* AgCa3Ga3Si2 in P-62m, No. 189: DFT-r2SCAN ωp 3.20 eV, square root of the mean-square Fermi velocity 6.79 ×10⁵ m/s, figure of merit ρ0λ 33.6 ×10⁻¹⁶ Ω m², smallest principal plasma frequency 3.12 eV, maximum Drude plasma frequency 3.35 eV, ρλ product along the best axis 28.1 ×10⁻¹⁶ Ω m²
* Ba8Ca2Sr in C2/m, No. 12: DFT-r2SCAN ωp 1.17 eV, square root of the mean-square Fermi velocity 2.17 ×10⁵ m/s, figure of merit ρ0λ 86.2 ×10⁻¹⁶ Ω m², smallest principal plasma frequency 0.95 eV, maximum Drude plasma frequency 1.31 eV, ρλ product along the best axis 74.1 ×10⁻¹⁶ Ω m²
* CoHf6Zn2 in P-62m, No. 189: DFT-r2SCAN ωp 3.08 eV, square root of the mean-square Fermi velocity 2.51 ×10⁵ m/s, figure of merit ρ0λ 15.0 ×10⁻¹⁶ Ω m², smallest principal plasma frequency 2.22 eV, maximum Drude plasma frequency 4.32 eV, ρλ product along the best axis 9.14 ×10⁻¹⁶ Ω m²
* KHgZnF6 in P-31c: DFT-r2SCAN ωp 0.42 eV, square root of the mean-square Fermi velocity 0.50 ×10⁵ m/s, figure of merit ρ0λ 164 ×10⁻¹⁶ Ω m², smallest principal plasma frequency 0.08 eV, maximum Drude plasma frequency 0.51 eV, ρλ product along the best axis 113 ×10⁻¹⁶ Ω m²
* In3Rh2Ti2 in R-3m, No. 166: DFT-r2SCAN ωp 3.15 eV, square root of the mean-square Fermi velocity 3.76 ×10⁵ m/s, figure of merit ρ0λ 20.3 ×10⁻¹⁶ Ω m², smallest principal plasma frequency 2.49 eV, maximum Drude plasma frequency 4.17 eV, ρλ product along the best axis 11.8 ×10⁻¹⁶ Ω m²
* ScNiAl4 in Cmcm: DFT-r2SCAN ωp 4.24 eV, square root of the mean-square Fermi velocity 5.69 ×10⁵ m/s, figure of merit ρ0λ 16.8 ×10⁻¹⁶ Ω m², smallest principal plasma frequency 2.58 eV, maximum Drude plasma frequency 5.18 eV, ρλ product along the best axis 11.7 ×10⁻¹⁶ Ω m²
* Zr2NiAl in P-1: DFT-r2SCAN ωp 2.64 eV, square root of the mean-square Fermi velocity 2.59 ×10⁵ m/s, figure of merit ρ0λ 19.8 ×10⁻¹⁶ Ω m², smallest principal plasma frequency 2.21 eV, maximum Drude plasma frequency 3.12 eV, ρλ product along the best axis 15.3 ×10⁻¹⁶ Ω m²
* CInMnSc2 in P4/mmm, No. 123: DFT-r2SCAN ωp 3.27 eV, square root of the mean-square Fermi velocity 4.57 ×10⁵ m/s, figure of merit ρ0λ 23.5 ×10⁻¹⁶ Ω m², smallest principal plasma frequency 2.89 eV, maximum Drude plasma frequency 3.45 eV, ρλ product along the best axis 21.6 ×10⁻¹⁶ Ω m²